Calculated properties

1. MgLaRhSi<sub>2</sub> (I-4m2), germanium substituting for silicon (GeSi), sublattice concentration 1/10: r2SCAN+SOC N(E) within ~0.4 eV of E<sub>F</sub> 0.462 states/eV per atom
2. W<sub>2</sub>N<sub>3</sub> (ditungsten trinitride) (P6<sub>3</sub>/mmc), arsenic substituting for nitrogen (AsN) (3-fold site), sublattice concentration 1/24: DFT (LDA) N(E) within ~0.4 eV of E<sub>F</sub> 0.355 states/eV per atom